Calculated properties

With r2SCAN meta-GGA, we obtain for the F_O–Ga_Al complex in α-alumina (R-3c) (defect charge of -1) a Bader charge on a single O atom at 3.0 Å from the defect centre of -1.68 e, a mean QTAIM charge q(O) of 2 atoms 3.2 Å from the centre of the defect of -1.67 e, a Bader charge on a single O atom at 3.3 Å from the defect centre of -1.64 e, a Bader charge on a single O atom at 3.4 Å from the defect centre of -1.68 e, a Bader charge on a single Al atom at 3.4 Å from the defect centre of 2.53 e and a Bader charge on a single Al atom at 3.7 Å from the defect centre of 2.52 e.
With r2SCAN on r2SCAN+rVV10 geometries, we obtain for a surface O atom (bonded to 2 H and Zr; donating 2 H bonds to O; 0.6 Å above the adsorbate-free surface's top heavy atom) beside reacted HCOOH (split into CHO2 (on Zr) and H (on O)) on surface-hydroxylated m-ZrO2(-111) (4.5 OH_br/nm²) (adsorbate coverage of 0.75 per nm²) (remark: other products may be lower) a ground-state Bader charge of O of -1.32 e and a QTAIM charge of O in the presence of the core hole, including the hole's charge of -1.06 e.
Calculations on an O atom (in C2H6InO3; bonded to H and O; accepting 2 H bonds from O, donating an H bond to O) of the adsorbed product of the step O-InMe2* + O3 → O-InMe(CH2-OOOH)* (earlier: InMe3 binds at O-H and loses Me as CH4) on silanol-terminated SiO2 (α-cristobalite, (101) face) with 4.9 single ≡Si–OH sites per nm² (adsorbate coverage of 0.61 per nm²) with r2SCAN on r2SCAN+rVV10 geometries (remark: the product may have lower forms) yield a ground-state Bader charge of O of -0.69 e, a QTAIM charge of O in the presence of the core hole, including the hole's charge of -0.43 e and a Bader electrons gained by the adsorbate upon core-hole creation (overestimates the charge transfer) of 0.14.
With r2SCAN on r2SCAN+rVV10 geometries, we obtain for an O atom (bonded to H and C, and to W of the surface) of intact adsorbed EtOH on bare W(110) (coverage 0.88 per nm²) a ground-state Bader charge of O of -1.25 e, a QTAIM charge of O in the presence of the core hole, including the hole's charge of -0.88 e and a Bader electrons gained by the adsorbate upon core-hole creation (overestimates the charge transfer) of 0.45.